Simulation summary

Within MACE-MPA-0 (machine-learned potential), Zr4Cu (I4/mmm) is found to have a volume of 21.0 Å³/atom. Within r2SCAN+rVV10, V₆N₂O (P3̄1m) is found to have a theoretical band gap of 0.00 eV. Al₄PAsSb₂ (R3m) was studied in DFT (PBEsol), where its energy of formation equals -0.25 eV/atom. Within r2SCAN+rVV10, α-MoTe₂ (under uniaxial strain of -1% in the [0001] direction) is found to have a mean transverse strain of 0.081 %. Within WC, Mg₃SSe₂ (P3m1) is found to have a mean electron mass of 0.21 m_e. Within DFT (PBEsol), In₂Ga₃Sb₅ (R3m) is found to have a volume of 31.0 Å³/atom. Ag₂Ga₅Al (I4/mmm) was studied in DFT-LDA (remark: doubtful: it includes the strain energy of another functional's geometry), where its energy of formation equals 0.06 eV/atom. CeSnO4 (P4/mmm) (-4.5% biaxial strain in the (001) plane, other dimensions held) was studied in DFT (PBEsol) (remark: without LO-TO splitting), where its top optical phonon equals 656 cm-1. Within r2SCAN meta-GGA, ZnGaAlSeS2Te (P1) is found to have a static permittivity of 9.2. LaRh₂Zn₃ (P6/mmm) was studied in DFT (PBEsol), where its bulk modulus equals 123 GPa. AgPbSeF (P4/nmm) was studied in DFT (PBEsol), where its volume equals 19.6 Å³/atom. MgHfSiO₅ (C2/c) was studied in SevenNet-0+D3(BJ) (machine-learned potential), where its energy of formation equals -3.12 eV/atom. Sb₄Se₄BrCl₃ (P3m1) (under uniaxial strain of -1.2% in the [11̄00] direction) was studied in r2SCAN+D4, where its theoretical smallest direct gap equals 1.149 eV. AlGaP₂Te₆Se₂ (P1) was studied in r2SCAN meta-GGA, where its theoretical band gap equals 0.59 eV. Li₂CdGeSe₂Te₂ (Fmm2) ((010) biaxial strain, ε = +1%) was studied in r2SCAN meta-GGA, where its volume equals 28.1 Å³/atom. Within DFT (PBEsol), Ba₃SrCa₄Sn₄ (Pm) is found to have a shear modulus (Hill average) of 19.15 GPa, a Young's modulus (Hill average) of 47.50 GPa, a highest zone-centre vibration of the computed cell of 175.4 cm⁻¹, an energy of mixing from BaCaSn and SrCaSn in the Pnma structure of 2.189 meV/atom, a Poisson's ratio (Hill average) of 0.240 and a longitudinal speed of sound in a polycrystal of 3.579 km/s. Within r2SCAN meta-GGA, Al₂SbAs (P4/mmm) is found to have a density of states within about 0.2 eV of the Fermi level of 0.498 states/eV per atom and a mean Fermi velocity of 6.086 10⁵ m/s. CuNi₂AuN (P4/mmm) was studied in HSE06 hybrid DFT, where its lowest optical phonon at the zone centre (negative if imaginary) equals 127.5 cm⁻¹. WMoRuNi (P1̄) was studied in BEEF-vdW, where its volume equals 14.2 Å³/atom. TiGeO₄ (I4̄m2) (-3% (001) biaxial strain, out-of-plane dimension fixed) was studied in DFT-LDA, where its theoretical band gap equals 2.58 eV. CmCo₂ (Fd3̄m) was studied in DFT (PBEsol) (remark: not the ground state), where its theoretical band gap equals 0.00 eV. Within r2SCAN meta-GGA, InGa3Sb3As (Pmm2) (+1.5% uniaxial strain along [100], other dimensions held) (remark: without LO-TO splitting) is found to have a top optical phonon of 232 cm-1. AuCu₂Zn (I4̄m2) was studied in SG4, where its volume equals 13.3 Å³/atom. MgZrGa₂ (P4/mmm) was studied in LAK, where its volume equals 18.4 Å³/atom. Within r2SCAN+D3(BJ), Na₃ReO₄ (I4̄2m) is found to have a hole mass (harmonic mean over directions) of 5.202 m_e. Within DFT (PBEsol), ScAg₅ (F4̄3m) (remark: without LO-TO splitting) is found to have a top optical phonon of 289 cm-1. Within DFT (PBEsol), Sc₂InY₃N₆ (P3̄m1) is found to have an energy of formation of -1.58 eV/atom. Within HSE06 hybrid DFT, Ba₃Sr (Fm3̄m) is found to have an energy of formation of 0.01 eV/atom. CsLi₂Sb (Fm3̄m) was studied in HSE06 hybrid DFT, where its theoretical band gap equals 1.21 eV. Within MACE-MPA-0 (machine-learned potential), AgCu₂ (P6₃/mmc) is found to have an energy of formation of 0.11 eV/atom. Within r2SCAN meta-GGA, IrCo₃Al₄ (P4/mmm) is found to have a lattice constant a of 2.879 Å, a lattice constant c of 11.44 Å, a density of 8.354 g/cm³ and a mean distance to the nearest neighbour of 2.474 Å. CsCuS (P63/mmc) was studied in DFT-LDA (remark: doubtful: it includes the strain energy of another functional's geometry), where its energy of formation equals -0.76 eV/atom.